crystal & system & method & remark & enthalpy minus the summed enthalpies of the isolated reactants, all at 298 K [kJ/mol] \\
\hline
entrance-channel complex of the gas-phase Nb(CH3)2Cl3 + Al(CH3)3 → Nb(CH3)3Cl2 + Al(CH3)2Cl exchange reaction & singlet & r2SCAN-D4//ωB97X-D3(BJ) & not checked against measurements & -30.5 \\
entrance-channel complex of the gas-phase Al(CH3)2Cl + SnCl4 → Al(CH3)Cl2 + Sn(CH3)Cl3 exchange reaction & singlet & PBE0-D3(BJ)//ωB97X-D3(BJ) & not checked against measurements & -40.9 \\
product complex of the gas-phase protolysis Pt(MeCp)(CH3)3 + CH3CH2OH → Pt(CH3CH2O)(CH3)3 + MeCpH & singlet; MeCpH: 1-methylcyclopentadiene & r2SCAN-D4//ωB97X-D3(BJ) & not checked against measurements & 46.9 \\
reactant complex of the gas-phase ligand exchange Rh(MeCp)(chd) + AlCl3 → Rh(chd)Cl + Al(MeCp)Cl2 & singlet; chd: 1,3-cyclohexadiene & ωB97M-V//ωB97X-D3(BJ) & not checked against measurements & -79.8 \\
ligand-exchange intermediate for MoH(O)2Cl(g) + BH3(g) → MoH2(O)2(g) + BH2Cl(g) & singlet, whose only reacting bonds are the old Mo-Cl and the new Mo-H, off the path & PW6B95-D3(BJ)//ωB97X-D3(BJ) & not checked against measurements & -154.4 \\
the reactant complex of the gas-phase protolysis Ru(Me-amd)2(CO)2 + HN(CH3)2 → Ru(N(CH3)2)(Me-amd)(CO)2 + HMe-amd & singlet; HMe-amd: N,N'-dimethylacetamidine, Me-amd: N,N'-dimethylacetamidinate & ωB97M-V//ωB97X-D3(BJ) & not checked against measurements & -45.4 \\
product complex for the gas-phase abstraction reaction Ti(CH3)Cl3 + OH → Ti(CH2)Cl3 + H2O & doublet & r2SCAN-D4//ωB97X-D3(BJ) & not checked against measurements & -118.4 \\
the reactant complex of the gas-phase protolysis WO(CH3O)3Cl + CH3OH → WO(CH3O)4 + HCl & singlet & PW6B95-D3(BJ)//ωB97X-D3(BJ) & not checked against measurements & -56.8 \\
reactant adduct of the vapor-phase abstraction step WF6 + GeH3 → WF5 + GeH3F & doublet & PW6B95-D3(BJ)//ωB97X-D3(BJ) & not checked against measurements; strong spin-orbit coupling is left out & -3.4 \\
the product complex of the gas-phase protolysis Rh(CH2CHCH2)3 + PH3 → Rh(CH2CHCH2)2(PH2) + CH3CHCH2 & singlet & PBE0-D3(BJ)//ωB97X-D3(BJ) & not checked against measurements & -52.5 \\
entrance-channel complex of the gas-phase Hf(C2H5)F3 + Zn(C2H5)2 → Hf(C2H5)2F2 + Zn(C2H5)F exchange reaction & singlet & ωB97M-V//ωB97X-D3(BJ) & not checked against measurements & -26.0 \\
the product complex of the gas-phase protolysis Hf(CH3O)4 + HI → Hf(CH3O)3I + CH3OH & singlet & PBE0-D3(BJ)//ωB97X-D3(BJ) & not checked against measurements & -89.1 \\
an intermediate of the gas-phase ligand exchange Ru(EtCp)(dmpd) + AlCl3 → Ru(EtCp)Cl + Al(dmpd)Cl2 & singlet, with both the old and the new bonds; dmpd: 2,4-dimethylpentadienyl & PBE0-D3(BJ)//ωB97X-D3(BJ) & not checked against measurements & -64.6 \\
entrance-channel complex of the gas-phase TaH(CH3)3Cl + BH3 → TaH2(CH3)3 + BH2Cl exchange reaction & singlet & PBE0-D3(BJ)//ωB97X-D3(BJ) & not checked against measurements & -197.3 \\
intermediate of the gas-phase protolysis Pt(MeCp)(CH3)2I + HI → Pt(MeCp)(CH3)I2 + CH4 & singlet, whose only reacting bonds are the old Pt-C and the new H-C & PBE0-D3(BJ)//ωB97X-D3(BJ) & not checked against measurements & 79.0 \\
product complex of the vapor-phase ligand redistribution Hf(CH3O)4 + AlCl3 → Hf(CH3O)3Cl + Al(CH3O)Cl2 & singlet & PW6B95-D3(BJ)//ωB97X-D3(BJ) & not checked against measurements & -251.1 \\
reactant complex of the gas-phase abstraction Rh(EtCp)(CO)2 + Br → Rh(cyclo[C(CHCH3)CHCHCHCH])(CO)2 + HBr & doublet & PBE0-D3(BJ)//ωB97X-D3(BJ) & not checked against measurements & -113.6 \\
pre-reactive complex in the gas-phase reaction of Ta(CH3)3Cl2 with CH3C(O)OH forming Ta(CH3C(O)O)(CH3)2Cl2 and CH4 & singlet & ωB97M-V//ωB97X-D3(BJ) & not checked against measurements & -45.8 \\
reactant complex of the gas-phase oxidative addition Rh(C2H4)Cp + HF → RhH(C2H4)CpF & singlet & PW6B95-D3(BJ)//ωB97X-D3(BJ) & not checked against measurements & -23.9 \\
the product complex of the gas-phase protolysis Ti(N(CH3)2)3Cp + N2H4 → Ti(N(CH3)2)2(NH2NH)Cp + HN(CH3)2 & singlet & PBE0-D3(BJ)//ωB97X-D3(BJ) & not checked against measurements & -48.0 \\
exit-channel complex of the gas-phase RhCl3 + SiH2Cl2 → Rh(SiHCl2)Cl2 + HCl silylation & singlet & ωB97M-V//ωB97X-D3(BJ) & not checked against measurements; a ground state's spin is unsure & -170.3 \\
an intermediate of the gas-phase ligand exchange NbCp(CO)4 + AlCl3 → NbCl(CO)4 + AlCpCl2 & singlet, with both the old and the new bonds & PW6B95-D3(BJ)//ωB97X-D3(BJ) & not checked against measurements & 1.9 \\
product complex of the gas-phase ligand exchange Rh(CH2CHCH2)3 + Al(N(CH3)2)3 → Rh(CH2CHCH2)2(N(CH3)2) + Al(CH2CHCH2)(N(CH3)2)2 & singlet & PBE0-D3(BJ)//ωB97X-D3(BJ) & not checked against measurements & -73.5 \\
encounter complex in the gas-phase protolytic reaction of Ti(NH2)2I2 with NH3 yielding Ti(NH2)3I and HI & singlet & r2SCAN-D4//ωB97X-D3(BJ) & not checked against measurements & -59.4 \\
ligand-exchange intermediate for WH(O)Cl3(g) + BH3(g) → WH2(O)Cl2(g) + BH2Cl(g) & singlet, with both the old and the new bonds & PW6B95-D3(BJ)//ωB97X-D3(BJ) & not checked against measurements & -72.6 \\
RC for the gas-phase protolysis CoCl2 + CH3CH(CH3)OH → Co(CH3CH(CH3)O)Cl + HCl & quartet & PBE0-D3(BJ)//ωB97X-D3(BJ) & not checked against measurements & -97.5 \\
RC for the gas-phase protolysis CoCl2 + (CH3)3CNH2 → Co((CH3)3CNH)Cl + HCl & quartet & r2SCAN-D4//ωB97X-D3(BJ) & not checked against measurements & -135.7 \\
intermediate of the gas-phase ligand exchange Ta((CH3)3CN)(N(CH3)2)3 + AlH(CH3)2 → TaH((CH3)3CN)(N(CH3)2)2 + Al(N(CH3)2)(CH3)2 & singlet, with both the old and the new bonds & PBE0-D3(BJ)//ωB97X-D3(BJ) & not checked against measurements & -151.8 \\
the product complex of the gas-phase abstraction CoCl2 + SiCl3 → CoCl + SiCl4 & triplet & ωB97M-V//ωB97X-D3(BJ) & not checked against measurements & -140.4 \\
the reactant complex of the gas-phase ligand exchange Mo(CH2CHCH2)4 + AlCl3 → Mo(CH2CHCH2)3Cl + Al(CH2CHCH2)Cl2 & singlet & ωB97M-V//ωB97X-D3(BJ) & not checked against measurements & -75.8 \\
product complex of the gas-phase Cl/acac exchange between Cu(acac)2 and BCl3, giving Cu(acac)Cl + BCl2OC(CH3)(CHC(CH3)(O)) & doublet; acac: acetylacetonate & r2SCAN-D4//ωB97X-D3(BJ) & not checked against measurements & -126.3 \\
reactant complex of the gas-phase ligand exchange Cu(dmap)2 + Zn(C2H5)2 → Cu(C2H5)(dmap) + Zn(C2H5)(dmap) & doublet; dmap: 1-dimethylamino-2-propoxide & PW6B95-D3(BJ)//ωB97X-D3(BJ) & not checked against measurements & -66.0 \\